Computed values

When CsRbBr$_{2}$ (P4/mmm) is calculated with r2SCAN+rVV10, the energy above hull is 36 meV/atom, the cohesive energy is 3.13 eV/atom and the density is 3.57 g/cm³.
We ran r²SCAN on LaYPd$_{5}$Ga$_{2}$ (P4/mmm) and found that its reflectance (450 nm) is 42 %, its reflectance (550 nm) is 55 %, its reflectance (633 nm) is 59 % and its reflectance (650 nm) is 58 %.